[r2SCAN+U] ZnFeTi(PO4)3 (space group R3c): calculated minimum direct band gap = 3.00 eV
[r2SCAN] Al3BC (space group P63/mmc): mean Bader charge on aluminum atoms = 2.29 e, mean Bader charge on boron atoms = -3.63 e, mean Bader charge on carbon atoms = -3.24 e